DFT results

crystal & symmetry & case & theory & remark & result \\
\hline
cubic RuTi & Pm$\bar{3}$m & Sn dopant on a Ti site, chemical potentials bounded by the elemental phases or spontaneous vacancy formation, competing compounds not considered & r²SCAN & not checked against measurements & solution energy (Ru-rich, Sn from bulk Sn) -0.81 eV; solution energy (Ti-rich, Sn from bulk Sn) 0.88 eV \\
MoP & P-6m2 & B trapped at a vacancy of Mo, B next to 3 P and 3 Mo, including the vacancy's formation, B taken from α-rhombohedral B, removed Mo referred to the pure element & PBEsol on rescaled r²SCAN geometries & not checked against measurements & solution energy (without zero-point energy) 3.96 eV \\
hexagonal NbN & P$\bar{6}$m2 & Au dopant on a N site & PBEsol on r²SCAN geometries & not checked against measurements & solution energy (against bulk Au and N2) 10.99 eV \\
hexagonal Ti$_5$Si$_3$ & P6$_3$/mcm & V_Si–Cl complex, Cl with 9 Ti and 2 Si neighbors, including Si vacancy formation, chemical potentials from gaseous Cl$_2$ for Cl and the pure element for Si & PBEsol on rescaled r²SCAN geometries & not checked against measurements & solution energy (without zero-point energy) 1.28 eV; solution energy (with zero-point energy from r2SCAN) 1.30 eV \\
MoSi2 & I4/mmm & Nb on Si's site, rich limits set by the pure elements or spontaneous vacancies, ignoring other compounds & PBEsol on r²SCAN geometries & not checked against measurements; may not be converged with the cell's size & solution energy (Mo-rich, Nb from bulk Nb) 1.80 eV; solution energy (Si-rich, Nb from bulk Nb) 2.70 eV \\
extra Ni atom in organosilicate glass (SiCOH) with one methyl group to three Si & - & q = -1 e, Fermi level in mid-gap, arithmetic mean over the global-minimum sites of the cells & PBEsol on r²SCAN geometries & not checked against measurements; the glass is a bond-switching model & solution energy (against bulk Ni) 5.24 eV; solution energy (against a free Ni atom) -0.22 eV \\
tetragonal NbAl$_3$ & I4/mmm & In dopant on an Al site, most stable of the symmetry-inequivalent sites, chemical-potential limits from the pure elements or the onset of spontaneous vacancies, other compounds neglected & r²SCAN & not checked against measurements & solution energy (Nb-rich, In from bulk In) 0.31 eV; solution energy (Al-rich, In from bulk In) 0.95 eV \\
orthorhombic NiSi & Pnma & V_Ni–Br complex, Br coordinated by 5 Ni and 3 Si, one Si displaced from its site onto the Ni sublattice, vacancy formation energy included, Br referenced to Br$_2$ gas and removed Ni to elemental Ni & PBEsol on rescaled r²SCAN geometries & not checked against measurements & solution energy (without zero-point energy) 5.21 eV; solution energy (with zero-point energy from r2SCAN) 5.23 eV \\
tetragonal Ti$_2$N & P4$_2$/mnm & Fe dopant on a N site, chemical potentials bounded by the elemental phases or spontaneous vacancy formation, competing compounds not considered & optB86b-vdW on r²SCAN geometries & not checked against measurements & solution energy (Ti-rich, Fe from bulk Fe) 1.90 eV; solution energy (N-rich, Fe from bulk Fe) 6.25 eV \\
tetragonal Nb$_4$N$_3$ & I4/mmm & Ge dopant on a Nb site, most stable of the symmetry-inequivalent sites, chemical-potential limits from the pure elements or the onset of spontaneous vacancies, other compounds neglected & PBEsol on r²SCAN geometries & not checked against measurements & solution energy (Nb-rich, Ge from bulk Ge) 3.11 eV; solution energy (N-rich, Ge from bulk Ge) 1.07 eV \\
Mo_i in amorphous Y$_2$Si$_2$O$_7$ & - & q = +4 e, Fermi level in mid-gap, arithmetic mean over the global-minimum sites of the cells & PBEsol on r²SCAN geometries & not checked against measurements; a learned potential made the glass & solution energy (against bulk Mo) 3.58 eV; solution energy (against a free Mo atom) -3.54 eV \\
hexagonal TaB$_2$ & P6/mmm & V_Ta–C complex, C in 3-fold B coordination, displaced host B, vacancy-formation cost included, C sourced from CH$_4$ → H$_2$ release, removed Ta to elemental Ta & r²SCAN+rVV10 on rescaled r²SCAN geometries & not checked against measurements; the real crystal is probably full of vacancies, unlike this ideal one & solution energy (without zero-point energy) 6.08 eV; solution energy (with zero-point energy from r2SCAN) 5.55 eV \\
hexagonal Ti & P6$_3$/mmc & substitutional Be & optB86b-vdW on r²SCAN geometries & not checked against measurements & solution energy (against bulk Be) 0.27 eV \\
hexagonal MoC & P$\bar{6}$m2 & Mn dopant on a C site & PBEsol on r²SCAN geometries & not checked against measurements & solution energy (against bulk Mn and diamond) 4.43 eV \\
amorphous GeO$_2$ network & - & one H2 molecule, most stable site in a single supercell, center 2.72 Å from the nearest unperturbed host atom, shortest guest–host distance d(H–O) = 2.52 Å & r²SCAN on r²SCAN+rVV10 geometries & not checked against measurements; a learned potential made the glass & solution energy (from the free gas, negative if bound) -0.06 eV \\
hexagonal Pd$_2$Si & P$\bar{6}$2m & Mg dopant on a Si site, most stable of the symmetry-inequivalent sites, chemical-potential limits from the pure elements or the onset of spontaneous vacancies, other compounds neglected & PBEsol on r²SCAN geometries & not checked against measurements & solution energy (Pd-rich, Mg from bulk Mg) -1.70 eV; solution energy (Si-rich, Mg from bulk Mg) 0.59 eV \\
hexagonal Ti$_2$AlN & P6$_3$/mmc & V_N–O complex, O coordinated by 6 Ti, vacancy formation energy included, O from H$_2$O releasing H$_2$, removed N referenced to elemental N & r²SCAN & not checked against measurements & solution energy (without zero-point energy) 1.24 eV; solution energy (with zero-point energy) 1.02 eV \\
cubic AuAl$_2$ & Fm$\bar{3}$m & V_Al–P complex, P coordinated by 4 Au and 6 Al, vacancy formation energy included, P from PH$_3$ releasing H$_2$, removed Al referenced to elemental Al & r²SCAN & not checked against measurements & solution energy (without zero-point energy) 1.34 eV; solution energy (with zero-point energy) 1.14 eV \\
cubic RuSi & Pm$\bar{3}$m & W dopant on a Ru site, chemical potentials bounded by the elemental phases or spontaneous vacancy formation, competing compounds not considered & optB86b-vdW on r²SCAN geometries & not checked against measurements; may not be converged with the cell's size & solution energy (Ru-rich, W from bulk W) 0.78 eV; solution energy (Si-rich, W from bulk W) 0.17 eV \\
an extra In atom in amorphous Ni50Ta50 & - & relaxed from the largest voids, mean over sites & RPBE on r²SCAN geometries & not checked against measurements; a learned potential made the glass & solution energy (against bulk In) 1.22 eV; solution energy at the easiest hop's saddle (against bulk In) 2.88 eV \\
TiB2 & P6/mmm & Ca on Ti's site, rich limits set by the pure elements or spontaneous vacancies, ignoring other compounds & r²SCAN & not checked against measurements; may not be converged with the cell's size & solution energy (Ti-rich, Ca from bulk Ca) 4.08 eV; solution energy (B-rich, Ca from bulk Ca) 0.72 eV \\
cubic NiSi$_2$ & Fm$\bar{3}$m & Mo dopant on a Ni site & RPBE on r²SCAN geometries & not checked against measurements & solution energy (against bulk Mo and bulk Ni) 1.60 eV \\
Ta5N6 & P63/mcm & interstitial Sc & optB86b-vdW on r²SCAN geometries & not checked against measurements & solution energy (against bulk Sc) -1.64 eV \\
cubic HfN & Fm$\bar{3}$m & Bi dopant on a N site & PBEsol on r²SCAN geometries & not checked against measurements & solution energy (against bulk Bi and N2) 12.26 eV \\